At the r²SCAN level, TiW7C in P4/mmm shows a shear modulus of 142 GPa and a Young's modulus of 369 GPa.

According to Boltzmann equation in r²SCAN, Tl2ZnSiTe4 in I-42m (temperature: 300) has a mean width of the phonons, as a share of their frequency, at 300 K by the Boltzmann equation in r2SCAN of 21.10 %.

According to HSE06, with r²SCAN's spin-orbit correction, ordered CdSe0.25S0.75 in Pmn2_1 has a calculated band gap in the photodiode of 2.00 eV.

According to r²SCAN, with independent particles, Ta3N in R-3c has a film's extinction coefficient k at 248 nm of 2.52 and a film's refractive index n at 248 nm of 2.13.

At the HSE06 level, monoclinic WO3 in P21/c shows a calculated least direct gap of 2.93 eV. When WO3 (P21/c) is measured, the smallest direct gap is 3.5 eV (direct optical gap, photoelectrochemical).

According to Boltzmann equation in PET-MAD, on a structure that the potential relaxed and DFT didn't, K4LiAlO4 in Pbca (temperature: 300) has a share of the lattice thermal conductivity that is tunnelling between modes at 300 K by the Boltzmann equation in a learned potential of 63.00 %, a share of the heat-carrying phonons' scattering that is by four-phonon collisions at 300 K by the Boltzmann equation in a learned potential of 13.0 %, a free path beyond which half of the heat is carried at 300 K by the Boltzmann equation in a learned potential of 6.4 nm, a lattice thermal conductivity along a at 300 K by the Boltzmann equation in a learned potential of 0.75 W/(m K), a lattice thermal conductivity along b at 300 K by the Boltzmann equation in a learned potential of 0.81 W/(m K) and a lattice thermal conductivity along c at 300 K by the Boltzmann equation in a learned potential of 0.99 W/(m K).

According to PBEsol, RbKLiFeF6 in F-43m has a share of the positive part of the expansion at 300 K that modes with a negative Grüneisen parameter cancel, by PBEsol of 0.00 %.

At the TASK level, BeAu2SiSe4 in I-4 shows a calculated excess of the least direct gap over the band gap in TASK of 0.00 eV.

At the r²SCAN level, the (101) surface plane of RbKNaAlH2F4 in P4_2/mmc shows a surface energy of 0.51 J/m2.

At the Boltzmann equation in the hybrid HSE06 level, Be2GeSiN4 in Pmn2_1 (temperature: 300) shows a mean lattice thermal conductivity in HSE06 at 300 K of 87.0 W/(m K), a lattice thermal conductivity in its worst direction at 300 K by the Boltzmann equation in HSE06 of 73.67 W/(m K), a ratio of the best direction's lattice thermal conductivity to the worst's at 300 K by the Boltzmann equation in HSE06 of 1.36, a mean width of the phonons, as a share of their frequency, at 300 K by the Boltzmann equation in HSE06 of 0.20 % and a share of the lattice thermal conductivity that is tunnelling between modes at 300 K by the Boltzmann equation in HSE06 of 0.24 %.

According to r²SCAN+U, Cu3ZrO4 in C2/m has a largest atomic moment of 0.66 μB, a magnetisation of 0.00 T and a lead of parallel spins over the best other order of -7 meV per magnetic atom.

According to r²SCAN, Ni2FeS3 in Pmmn has a volume of 17.5 Å³/atom.